[r2SCAN-D4//ωB97X-D3(BJ)] product complex of the gas-phase ligand exchange Pt(CH3)3Cp + AlH3 → PtH(CH3)3 + AlH2Cp, singlet state (remark: not checked against measurements): enthalpy at 298 K relative to the separated reactants = -156.8 kJ/mol
[PBE0-D3(BJ)//ωB97X-D3(BJ)] complex between the products TiCl₂ and HCl of the gas-phase TiCl₃ + H abstraction reaction, in the S = 1 spin state (remark: not checked against measurements): enthalpy at 298 K relative to the separated reactants = -42.6 kJ/mol
[ωB97M-V//ωB97X-D3(BJ)] initial complex of TaF₅ with SiH₂Cl₂ on the gas-phase ligand-exchange pathway to TaClF₄ + SiH₂ClF, singlet state (remark: not checked against measurements): enthalpy at 298 K relative to the separated reactants = -32.0 kJ/mol
[PW6B95-D3(BJ)//ωB97X-D3(BJ)] intermediate of the gas-phase ligand exchange Rh(CH2CHCHCH2)Cp + AlH3 → RhH(CH2CHCHCH2) + AlH2Cp, on the singlet surface, new bonds made with the old ones still present (remark: not checked against measurements): enthalpy at 298 K relative to the separated reactants = -77.1 kJ/mol
[ωB97M-V//ωB97X-D3(BJ)] prereaction adduct in the vapor-phase silylation AlH(CH₃)₂ + SiH₂Cl₂ → AlH(SiHCl₂)(CH₃) + CH₄, singlet state (remark: not checked against measurements): enthalpy at 298 K relative to the separated reactants = -30.6 kJ/mol
[ωB97M-V//ωB97X-D3(BJ)] product complex of the gas-phase ligand exchange TiCpCl3 + BH3 → TiHCpCl2 + BH2Cl, singlet state (remark: not checked against measurements): enthalpy at 298 K relative to the separated reactants = -59.3 kJ/mol
[PW6B95-D3(BJ)//ωB97X-D3(BJ)] the reactant complex of the gas-phase ligand exchange Si(CH3)3(N(CH3)2) + AlH3 → SiH(CH3)2(N(CH3)2) + AlH2(CH3), singlet (remark: not checked against measurements): enthalpy at 298 K relative to the separated reactants = -126.1 kJ/mol
[PW6B95-D3(BJ)//ωB97X-D3(BJ)] post-reactive complex in the gas-phase reaction of Pt(CH₂CHCH₂)₂ with CH₃OH to give Pt(CH₂CHCH₂)(CH₃O) and CH₃CHCH₂, singlet state (remark: not checked against measurements): enthalpy at 298 K relative to the separated reactants = -4.9 kJ/mol